Computed values

Calculations on SnBaAg2S4 (C2/m, monoclinic) with DFT (r2SCAN) yield a mean distance d_avg of the 6 nearest atoms from the Ba site of 3.128 Å.
Calculations on MgBaTe4 (P21/c, monoclinic) with DFT-PBE yield a mean distance d_avg of the 6 nearest atoms from the Ba site of 3.526 Å.
Calculations on CaBaO4 (P21/c) with DFT-PBEsol yield a mean distance d_avg of the 6 nearest atoms from the Ba site of 2.679 Å.